First-principles data

Crystal & Space group & Case & Functional & Mean outward shift of the defect site's first shell of neighbours [Å] & Largest shift of a host atom [Å] \\
\hline
ScRh6As4 & P-6m2, no. 187 & neutral vacant As site (Va_{As}) (6-fold site), periodic cell with 33 atoms & r2SCAN meta-GGA & -0.030 & 0.665 \\